Simulation summary

We ran DFT-HSE06 on a substitutional Be atom in diamond cubic Si (charge -1, spin 1/2, about Cs symmetry, nucleus: Si with 1 Be at 2.21 Å and 3 Si at 2.35 to 2.38 Å, 3.64 Å from the atom with the most spin, mean of 2 alike) (remark: probably depends on the cell's size; the isotropic part lacks core polarization) and found that its Fermi-contact hyperfine coupling a for silicon-29 is -9.74 MHz and its b(²⁹Si) (A∥ = a + 2b) is -4.06 MHz. When Ga on Si's site next to Si on C's site in 4H-SiC in P63mc (4H polytype, charge 0, spin 1/2, on the hexagonal site of Si and the quasi-cubic site of C, about Cs symmetry, nucleus: Si with 3 C at 1.87 to 1.88 Å and 1 Si at 2.15 Å, 2.15 Å from the atom with the most spin, mean of 2 alike) is calculated with DD-PBE0 on HSE06 geometries (remark: the isotropic part lacks core polarization), the Fermi-contact hyperfine coupling a for silicon-29 is 6.45 MHz and the b(²⁹Si) (A∥ = a + 2b) is -2.81 MHz.